Computed values

At the LDA level, HgTl₂GeTe₄(100) in #121 (12.5 Å thin film) (remark: doubtful: it includes the strain energy of another functional's geometry) shows a surface energy of 0.30 J/m².